Task: estimate the DFT-r2SCAN result for Sc substituting for Ta in Ta2SnO6 (C2/c) (1 in 8).
Answer: calculated widest gap in the density of states around E_F 1.249 eV and calculated energy gap between occupied and unoccupied states 1.249 eV

Q: What does optB88-vdW give for the (110) facet of AlRu₃Ta₂ (P4/mmm) (8.8 Å thick) (remark: doubtful: it includes the strain energy of another functional's geometry)?
A: The surface formation energy is 2.31 J/m².

Q: What does PET-MAD-S 1.6+D3(BJ) (machine-learned potential) give for GaIn₇Se₈ (R3m)?
A: The ΔE_f is -0.67 eV atom⁻¹.

Task: estimate the DFT-HSE06 result for Ga₂InScN₄ (C2/m).
Answer: calculated electronic band gap 2.70 eV